Simulation summary

* wurtzite AlN [P63mc], Sc on Al's site next to interstitial N, charge -3, Cs symmetry, local vibrational mode: the 3rd highest of 3, mostly of atoms other than the defect's N: RPBE at r2SCAN's lattice vibrational wavenumber in the harmonic approximation using a cell with 72 sites and a single k point 1019 cm^-1
* OH-terminated α-cristobalite SiO₂(101) with 4.9 single Si-OH groups per nm², band of the Si-O stretch of O bonded to Si and Y (the higher in wavenumber of 2 such; one mode per cell) at the reacting site after the step Y-O-H* + HfCl4 → Y-O-HfCl3* + HCl (earlier: YCp3 binds at O-H and loses Cp as CpH, then H2O replaces the grafted group's Cp with OH, releasing CpH (twice)), simulation cell of 1.6 nm²: rev-vdW-DF2 (remark: such values missed their lab check in r2SCAN+rVV10; one OH had gained or lost an atom beforehand, which the equation doesn't show; the product may have lower forms) harmonic vibrational wavenumber ν̃ 1053 cm^-1
* bare Ir(111), band of the antisymmetric deformation of CH3 bonded to Al and Ir (the lower in wavenumber of 2 such; one mode per cell) at the reacting site before the step Cl* + AlMe2* → AlMe2Cl (earlier: AlMe2Cl monomer dissociates at its bond to Cl), 1.0 nm² cell: rev-vdW-DF2 (remark: such values missed their lab check in r2SCAN+rVV10) harmonic vibrational wavenumber ν̃ 1370 cm^-1
* bixbyite indium oxide [Ia-3, no. 206], defect pair of interstitial oxygen and indium-site zirconium (Oᵢ–Zr_In), charge -1, C1 symmetry, local vibrational mode: the 3rd highest of 5, mostly of atoms other than the defect's O: PBEsol at r2SCAN's lattice (remark: its lab check passed, but had no case like this; may lie within the host's longitudinal optical band) vibrational wavenumber in the harmonic approximation using a cell with 80 sites and a single k point 660 cm^-1
* amorphous InGaZnO₄ with 6.9 OH/nm², band of the Si-H stretch of SiH3 bonded to O (the 3rd highest in wavenumber of 3 such; one mode per cell) at the reacting site before the step O-SiH3* + H2O → O-SiH2(OH)* + H2 (earlier: SiH3(NiPr2) binds at O-H and loses NiPr2 as HNiPr2), simulation cell of 1.2 nm²: PBEsol (remark: such values missed their lab check in r2SCAN+rVV10; one small patch, and a learned potential made the glass) harmonic vibrational wavenumber ν̃ 2040 cm^-1
* wurtzite gallium nitride, defect pair of gallium-site boron and nitrogen-site arsenic (B_Ga–As_N), charge 0, Cs symmetry, local vibrational mode: the 2nd highest of 5: HSE06 at r2SCAN's lattice (remark: may lie within the host's longitudinal optical band) ω_harm 778 cm^-1
* magnesium oxide [Fm-3m, no. 225], defect pair of magnesium-site scandium and magnesium-site boron (Sc_Mg–B_Mg), charge -1, Cs symmetry, local vibrational mode: the only one, mainly a stretch of O-B: PBEsol at r2SCAN's lattice (remark: its lab check passed, but had no case like this) ω_harm 1062 cm^-1
* hydroxylated α-Al₂O₃(0001) surface with 15.3 bridging OH groups per nm², band of the umbrella of CH3 bonded to Si (3 modes per cell) at the reacting site before the step O-SiMe3* + AlMe3 → O-AlMe2* + SiMe4 (earlier: SiMe3(NMe2) binds at O-H and loses NMe2 as HNMe2), simulation cell of 1.4 nm²: PBEsol (remark: such values missed their lab check in r2SCAN+rVV10) harmonic vibrational frequency (intensity-weighted average) 1187 cm^-1
* calcium fluoride [Fm-3m, no. 225], defect pair of fluorine-site oxygen and fluorine-site oxygen (O_F–O_F), charge 0, D2h symmetry, local vibrational mode: the 2nd highest of 3: PBEsol at r2SCAN's lattice ω_harm 498 cm^-1
* hydroxylated TiO₂ (anatase) (001), terminal OH density 4.7/nm², band of the bend of OH bonded to Ti (mixed with the torsion of OH bonded to Ti; the 3rd highest in wavenumber of 4 such; 2 modes per cell), simulation cell of 1.3 nm²: PBEsol (remark: such values missed their lab check in r2SCAN+rVV10; the real surface's full reconstruction is left out) harmonic vibrational frequency (intensity-weighted average) 816 cm^-1
* zinc-blende GaP [F-43m], Si on Ga's site next to Si on Ga's site, charge 0, Cs symmetry, local vibrational mode: the highest of 6, shared by the defect's Si and Si: r2SCAN (remark: the structure may be metastable in r2SCAN) ω_harm 512 cm^-1, vibrational wavenumber in the harmonic approximation using a cell with 64 sites and a single k point 516 cm^-1, harmonic vibrational frequency ω after ²⁸Si-to-³⁰Si isotopic substitution of the defect's two Si atoms 502 cm^-1
* zinc-blende AlAs [F-43m], C on As's site next to Si on Al's site, charge 0, C3v symmetry, local vibrational mode: the 3rd highest of 5 found about its light atoms, mostly of atoms other than the defect's Si and C, 2-fold degenerate, in a phonon gap: PBEsol at r2SCAN's lattice (remark: its lab check passed, but had no case like this; further local modes may be missing) vibrational wavenumber in the harmonic approximation using a cell with 64 sites and a single k point 284 cm^-1
* HfO2 [Pca21], C on O's site next to N on O's site, charge -1, at a 4-fold site of O, C1 symmetry, local vibrational mode: the only one, mainly a stretch of Hf-C: PBEsol at r2SCAN's lattice (remark: its lab check passed, but had no case like this; may lie within the host's longitudinal optical band) ω_harm 784 cm^-1
* 4H-SiC(0001), with one OH on each top Si atom, band of the O-H stretch of hydrogen-bonded OH bonded to Si (the 3rd highest in wavenumber of 3 such; one mode per cell) at the reacting site after the step O-H* + HfCl4 → O-HfCl3* + HCl, 1.0 nm² cell: PBEsol (remark: an idealized termination; the product may have lower forms) harmonic vibrational wavenumber ν̃ 3180 cm^-1
* clean Ge(100)-p(2×2) with buckled dimers, band of the antisymmetric deformation of CH3 bonded to C (mixed with the antisymmetric deformation of CH3 bonded to N; scissor of CH2 bonded to C and N; 9 modes per cell) at the reacting site after the step Hf(NEtMe)4 → Hf(NEtMe)3* + NEtMe*, simulation cell of 1.3 nm²: r2SCAN+rVV10 (remark: the product may have lower forms) harmonic vibrational frequency (intensity-weighted average) 1468 cm^-1, harmonic wavenumber ν̃ of the deuterated analogue (D instead of H) 1055 cm^-1
* Ru(0001), with a quarter layer of O in hcp hollows (2×2), band of the antisymmetric W-F stretch of F bonded to W (one mode per cell) at the reacting site after the step WF6 → WF5* + F*, 1.0 nm² cell: PBEsol (remark: such values missed their lab check in r2SCAN+rVV10; the product may have lower forms) harmonic vibrational wavenumber ν̃ 693 cm^-1
* zinc-blende indium phosphide, defect pair of a vacancy on the phosphorus sublattice and indium-site silicon (V_P–Si_In), charge 0, Cs symmetry, local vibrational mode: the 4th highest of 6, in a phonon gap: r2SCAN (remark: its lab check passed, but had no case like this) ω_harm 210 cm^-1, ω_harm (defect ²⁸Si → ³⁰Si) 206 cm^-1
* bare Cu(110), band of the rock of CH3 bonded to N (the 2nd highest in wavenumber of 4 such; one mode per cell) at the reacting site after the step SiMe3(NMe2) → SiMe3* + NMe2*, 1.1 nm² cell: r2SCAN+rVV10 (remark: such values missed their lab check in r2SCAN+rVV10; the product may have lower forms) harmonic vibrational wavenumber ν̃ 1136 cm^-1, harmonic wavenumber ν̃ of the deuterated analogue (D instead of H) 916 cm^-1
* otherwise hydrogen-covered silicon (110) face, band of the Ge-Si stretch of SiH3 bonded to Ge (one mode per cell) at the reacting site before the step SiH3* → SiH* + H2(g) (at two bonded surface atoms (Ge-SiH3 and Ge-H)), simulation cell of 1.3 nm²: PBEsol harmonic vibrational wavenumber ν̃ 335 cm^-1
* β-Si₃N₄(0001) surface terminated with 6.0 NH₂ and 6.0 NH per nm², band of the antisymmetric N-H stretch of weakly hydrogen-bonded NH2 bonded to Si (one mode per cell) at the reacting site before the step N-H* + SiCl4 → N-SiCl3* + HCl, simulation cell of 1.5 nm²: r2SCAN+rVV10 (remark: such values missed their lab check in r2SCAN+rVV10) harmonic vibrational wavenumber ν̃ 3601 cm^-1, harmonic wavenumber ν̃ of the deuterated analogue (D instead of H) 2654 cm^-1
* clean Mo(110), band of the N-N stretch of NH2 bonded to Mo and N (mixed with the skeletal bend at Mo bonded to 10 Mo and N; one mode per cell) at the reacting site after the step N2H4 → NHNH2* + H* (N2H4 dissociates at a bond to H), simulation cell of 1.1 nm²: r2SCAN+rVV10 (remark: such values missed their lab check in r2SCAN+rVV10; the product may have lower forms) harmonic vibrational wavenumber ν̃ 910 cm^-1, harmonic wavenumber ν̃ of the deuterated analogue (D instead of H) 901 cm^-1
* rutile germanium dioxide, defect pair of hydrogen in an interstitial position and oxygen-site nitrogen (Hᵢ–N_O), charge +1, Cs symmetry, local vibrational mode: the highest of 3, mainly a stretch of O-H: r2SCAN (remark: rough, as the stretch pulls hard on its neighbours) ω_harm 3305 cm^-1, ω_harm (defect H → D) 2407 cm^-1, harmonic LVM frequency with one ¹⁶O located 0.99 Å from the defect H replaced by ¹⁸O 3294 cm^-1
* monoclinic zirconia, defect pair of zirconium-site magnesium and oxygen-site carbon (Mg_Zr–C_O), charge -2, at a 3-fold site of O, C1 symmetry, local vibrational mode: the only one: HSE06 at r2SCAN's lattice (remark: its lab check passed, but had no case like this; may lie within the host's longitudinal optical band) ω_harm 848 cm^-1
* α-SnO [P4/nmm], vacancy of Sn next to interstitial H, charge -1, C1 but nearly Cs symmetry, local vibrational mode: the 2nd highest of 3, a bend or wag of H across its bond to O: HSE06 at r2SCAN's lattice ω_harm 783 cm^-1
* adsorbate-free hexagonal La₂O₃(0001), band of the C-H stretch of CH3 bonded to N (the 2nd highest in wavenumber of 3 such; one mode per cell) at the reacting site after the step SiMe3(NMe2) → SiMe3* + NMe2*, simulation cell of 1.2 nm²: PBEsol (remark: such values missed their lab check in r2SCAN+rVV10; the product may have lower forms) harmonic vibrational wavenumber ν̃ 2810 cm^-1